revPBE predicts that Al3AsSb2 (Imm2) has an incompressibility of 53 GPa.

LDA (VWN) gives Pt3Fe (P4/mmm) (+3.6% biaxial strain in the (001) plane, other dimensions held) a net magnetic moment μ of 0.00 Bohr magnetons per atom. Experimentally, unstrained Pt3Fe (disordered fcc, Fm-3m) has a saturation moment per atom of 1 μB (disordered by cold working, low temperature).

DFT-PBEsol gives Ni4TiGeO8 (F-43m) (+0.75% biaxial strain in the (111) plane) a net magnetic moment μ of 0.57 Bohr magnetons per atom.

PET-OMat-S (machine-learned potential) gives RuCo3NiSi10 (Cm) a Voigt–Reuss–Hill shear modulus of 53.44 GPa, an E_Hill of 143.9 GPa, a Poisson's ratio (Voigt–Reuss–Hill average) of 0.347, a polycrystalline longitudinal sound velocity of 6.677 km s⁻¹, a S-wave velocity of the polycrystalline material of 3.234 km s⁻¹ and a Debye characteristic temperature from elastic data of 455.8 K.